Simulation summary

PBEsol predicts that Ga5IrHf (P4/mmm, no. 123) (remark: without LO-TO splitting) has a top zone-centre optical mode of 250 1/cm. PBEsol predicts that Co6Ge5Al (Cmmm, no. 65) (remark: without LO-TO splitting) has a top zone-centre optical mode of 316 1/cm. PET-MAD-S 1.6 (machine-learned potential) predicts that PbAg2BeTe4 (Ama2, no. 40) (remark: without LO-TO splitting) has a top zone-centre optical mode of 422 1/cm. MACE-MPA-0 (machine-learned potential) predicts that Ta3Pt3Cu4 (P3m1) (remark: without LO-TO splitting) has a top zone-centre optical mode of 199 1/cm. PET-MAD-S 1.6+D3(BJ) (machine-learned potential) predicts that In3AuP2Te2 (P-4m2, no. 115) (remark: without LO-TO splitting) has a top zone-centre optical mode of 306 1/cm. HSE06+D3(BJ) gives C7H3F2N (P2_1/m, no. 11) (at p = 4 GPa) (remark: without LO-TO splitting) a top zone-centre optical mode of 3311 1/cm. PBEsol predicts that TaW4V4 (I4/mmm) (remark: without LO-TO splitting) has a top zone-centre optical mode of 281 1/cm. PET-OMat-S (machine-learned potential) gives CrMnNi6 (P4/mmm) (remark: without LO-TO splitting) a top zone-centre optical mode of 285 1/cm. r²SCAN+D4 predicts that C8H6Te2 (P2_1/c, no. 14) (remark: without LO-TO splitting) has a top zone-centre optical mode of 3218 1/cm. PBEsol predicts that Cu2Fe3Ir3 (Cmmm, no. 65) (remark: without LO-TO splitting) has a top zone-centre optical mode of 272 1/cm. rVV10 predicts that C3S8 (P-1, no. 2) (at p = 4.5 GPa) (remark: without LO-TO splitting) has a top zone-centre optical mode of 1412 1/cm. SevenNet-l3i5 (machine-learned potential) gives KInBr3 (R-3) (remark: without LO-TO splitting) a top zone-centre optical mode of 146 1/cm.